formula  symmetry  theory  bulk modulus [GPa]
C4H8ErNO8  P21  r2SCAN+rVV10  40
Cu6ZnGa  No. 187  r²SCAN  150
Sc6FeGa2  No. 189  r²SCAN  73
MgTa2B6  No. 191  r²SCAN  265